DFT results

RPBE gives a 5-atom Pd cluster on Ru(0001), with a quarter layer of O in hcp hollows (2×2) (lowest form found, unreacted with the surface) (remark: the same calculation in r2SCAN+rVV10 missed its lab check; a larger cell may hold a lower, longer shape; rests on an intact structure that is metastable against reacting with the surface) a binding energy per atom against isolated adatoms (positive if bound) of 0.08 eV, an energy to detach one atom as an isolated adatom of 0.19 eV, a binding energy per atom against free atoms (positive if bound) of 2.71 eV and an energy to split into adsorbed clusters of 3 and 2 atoms of 0.35 eV.
LAK on r2SCAN geometries gives a Ga atom (bonded to 4 O at 1.80 to 1.86 Å) in amorphous In-Ga-Zn oxide (In:Ga:Zn = 4:2:3) (defect-free, quenched sample 6) (remark: such values missed their lab check; a learned potential made the glass) a quadrupole coupling C_Q of ⁷¹Ga of 15.0 MHz.
r2SCAN-D4/SMD//B3LYP-D4 with 12 explicit outer waters gives the aqueous equilibrium [Ca(H2O)8]²⁺ + H3SiO4⁻ ⇌ [Ca(H3SiO4)(H2O)6]⁺ + 2 H2O (ligand, in any protonation state: silicate) (remark: the same calculation in ωB97M-V/SMD missed its lab check; the method's mean absolute error on like measurements is 1.9 log units) a log10 of the binding constant at 25 °C of 1.7.
ωB97M-V/SMD//B3LYP-D4 gives the second transition state of HF-aided water attack on the silicon nitride model cluster SiF$_{3}$-N(SiH$_{3}$)$_{2}$ in aqueous solution (Si–N cleavage pathway) (3 further explicit waters, etchant at 1 mol/L, associative path; at this point: H transfer) a Si-N Wiberg bond order (bond to the leaving group) of 0.60, an intrinsic atomic orbital charge on the central Si of 2.02 e and an intrinsic atomic orbital charge on the leaving N of -1.20 e.
ωB97M-V//PBE0-D3(BJ) gives the gas-phase reaction In(OtBu)3 + H2O → In(OH)(OtBu)2 + tBuOH (remark: not checked against measurements; the saddle lies below the separated products; the reactants first form a complex; the barrier from the reactants' complex may be much higher) an activation enthalpy at 298 K (one step, from separated reactants) of -53.4 kJ/mol, a Gibbs energy of activation at 298 K and 1 bar (one step, from separated reactants) of -9 kJ/mol, a Gibbs energy of activation at 500 K and 1 bar (one step, from separated reactants) of 21 kJ/mol and a Gibbs energy of activation at 700 K and 1 bar (one step, from separated reactants) of 51 kJ/mol.
HSE06 on r2SCAN geometries gives a Ga atom (bonded to 4 O; 3.41 Å from the defect) at interstitial H (charge -1; as a hydroxyl; nearest metals Ga at 2.3 Å, Ga at 2.5 Å, In at 2.7 Å, Ga at 2.9 Å and In at 3.1 Å) in a-InGaO (In:Ga = 1:2) (remark: such values missed their lab check; a learned potential made the glass; metals trap two of the electrons, and in HSE06 such forms are almost never as stable as charge +1) a quadrupole coupling C_Q of ⁷¹Ga of 14.3 MHz.
ωB97M-V//r2SCAN+rVV10 predicts that SiCl$_{4}$ on F/H-terminated AlN(10-10) (one F atop every surface Al, one H atop every surface N) (coverage 1.08 per nm², intact) (remark: not checked against measurements) has an adsorption energy (negative if bound) of -0.50 eV.
optB88-vdW//rev-vdW-DF2 predicts that SiCl$_{3}$N(CH$_{3}$)$_{2}$* on TiSi$_{2}$(131) (C54 phase, Si/Ti termination, cell with a < b < c) (remark: the same calculation in rev-vdW-DF2 missed its lab check) has an adsorption energy (negative if bound) of -1.31 eV and a formation energy (against CH4(g), NH3(g), SiH4(g), HCl(g) and H2(g)) of -2.53 eV.
r2SCAN + T-matrix and Boltzmann transport gives a Ta-on-Sn substitution in rutile SnO$_{2}$ (charge +1, no free-carrier scattering, 1e20 defects/cm³) (remark: this method missed its lab check on dopants that give free carriers; the defect's scattering is probably a little low) a lattice thermal conductivity at 300 K (perpendicular to c) of 32.3 W/(m K) and a lattice thermal conductivity at 300 K (along c) of 46.8 W/(m K).
DD-PBE0 on HSE06 geometries predicts that the complex formed by an O-site vacancy and an Al-on-Hf substitution in monoclinic HfO$_{2}$ (charge 0, spin 1/2, on the O site with 3 Hf at a mean 2.08 Å, about C1 symmetry, nucleus: Hf with 6 O at 2.03 to 2.25 Å, 3.41 Å from the atom with the most spin) has a net spin on the atom (in its Voronoi cell) of 0.234 electrons.
HSE06 + Boltzmann transport with a constant mean free path gives Ba$_{2}$Mg$_{3}$Si$_{4}$ (space group #12) (r2SCAN structure, axes b < a < c) (remark: not checked against measurements) a transverse orbital magnetoresistance Δρ/ρ (averaged over three axes, with field times mean free path at 100 T nm) of 7.9 %, a transverse orbital magnetoresistance Δρ/ρ (averaged over three axes, with field times mean free path at 1000 T nm) of 230 %, a longitudinal orbital magnetoresistance Δρ/ρ (averaged over three axes, with field times mean free path at 100 T nm) of 3.6 % and a longitudinal orbital magnetoresistance Δρ/ρ (averaged over three axes, with field times mean free path at 1000 T nm) of 48 %.
r2SCAN+rVV10 predicts that Se monovacancy in a freestanding 2H-phase MoSe$_{2}$ monolayer (remark: such values missed their lab check) has a transition level above valence band (0/-1) of 1.32 eV, a transition level below conduction band (0/-1) of 0.25 eV and a transition level relative to the vacuum level (0/-1) of -4.26 eV.
scalar-relativistic LDA gives a pair of neutral N and Mn atoms in vacuum (lowest electronic state found, head-on collision, by centre-of-mass energy) (remark: not checked against measurements) a distance of closest approach (at 1 eV) of 1.162 Å, a distance of closest approach (at 3 eV) of 1.123 Å, a distance of closest approach (at 10 eV) of 1.027 Å, a distance of closest approach (at 30 eV) of 0.885 Å, a distance of closest approach (at 100 eV) of 0.702 Å and a distance of closest approach (at 300 eV) of 0.536 Å.
DD-RSH-CAM predicts that a B-on-O substitution in cubic Y$_{2}$O$_{3}$ (remark: the host's gap may be too wide) has a transition level above valence band (0/-1) of 5.54 eV and a transition level below conduction band (0/-1) of 1.54 eV.
RPBE//rev-vdW-DF2 predicts that the reaction NH3* + O* → NH2* + OH* on Co/Si-terminated CoSi2(110) (remark: the saddle has no imaginary mode on a rigid slab) has an activation barrier from the separately adsorbed reactants of 0.96 eV.
r2SCAN+rVV10 gives Hf$_{0.5}$Zr$_{0.5}$O$_{2}$ in the monoclinic P21/c phase with cation-site fractions of 12.5% La and 6.25% Ti and a compensating O-site vacancy fraction of 3.12% (stress-free, one quasi-random Hf13Zr13La4Ti2O62 cell) (remark: not checked against measurements) an energy relative to the polar Pca21 phase of -1.6 meV per formula unit.